{"compound": "Cs2HfF4Cl2", "space_group": "C2/m", "method": "HSE06", "calculated minimum direct band gap [eV]": 6.963}
{"compound": "Rb2CdPbTe4", "space_group": "P42/mcm", "method": "PET-OMat-S (machine-learned potential)", "highest Gamma-point phonon wavenumber of the calculated cell [cm-1]": 134.5, "energy relative to the I-42m ordering [meV atom⁻¹]": 40.78}
{"compound": "ReV2S2Se4", "space_group": "P3m1", "method": "r2SCAN+rVV10", "E_form [eV/atom]": -0.69}
{"compound": "AgLiCdSiS4", "space_group": "I-4", "method": "r2SCAN0", "cell volume per atom [Å^3/atom]": 21.2}